When the point defect Si(Al) in face-centered cubic Al (1 out of 27) is calculated with PBE, the lattice parameter along the a axis is 4.035 Å, the mean distance between the dopant and its 12 nearest neighbours is 2.845 Å and the relative change in mean atomic volume is -0.471 %.

We ran PBE on the point defect Cl(S) (next to 1 Nb, 1 Ta and 1 W) in a sheet of ordered Ta₀.₅Nb₀.₅WS₄ (1 out of 24) and found that its lattice parameter along the a axis is 6.545 Å, its lattice constant b is 11.37 Å, its height difference Δz between the highest and lowest atoms is 3.224 Å, its mean distance between the dopant and its 3 nearest neighbours is 2.529 Å and its ΔA_atom/A_atom is -0.123 %.